When the encounter complex in the gas-phase protolytic reaction of AlH(CH3)Cl with HCl yielding AlHCl2 and CH4 (multiplicity: singlet) is calculated with ωB97X-D3(BJ), the Al-C distance (bond that the reaction breaks) is 1.94 Å, the Al-C Mayer bond order (bond that the reaction breaks) is 1.09, the H-Cl distance (bond that the reaction breaks) is 1.29 Å, the H-Cl Mayer bond order (bond that the reaction breaks) is 0.93, the Al-Cl distance (bond that the reaction forms) is 2.62 Å and the Al-Cl Mayer bond order (bond that the reaction forms) is 0.31. We ran ωB97X-D3(BJ) on the product complex of the gas-phase ligand exchange Ru(CH3)Cp(CO)2 + AlCl3 → RuCpCl(CO)2 + Al(CH3)Cl2 (multiplicity: singlet) and found that its Al-C distance (bond that the reaction forms) is 1.95 Å and its Al-C Mayer bond order (bond that the reaction forms) is 1.07. When the transition state of the gas-phase ligand exchange CoCp2 + Al(CH3)3 → Co(CH3)Cp + Al(CH3)2Cp (doublet surface, 2-step mechanism, step 2) is calculated with ωB97X-V (remark: spin-contaminated), the Al-C distance (bond that the reaction forms) is 2.08 Å and the Al-C Mayer bond order (bond that the reaction forms) is 0.86. We ran ωB97X-D3(BJ) on the reactant complex of the gas-phase ligand exchange YCp3 + AlCl3 → YCp2Cl + AlCpCl2 (multiplicity: singlet) and found that its Al-C distance (bond that the reaction forms) is 2.16 Å and its Al-C Mayer bond order (bond that the reaction forms) is 0.60.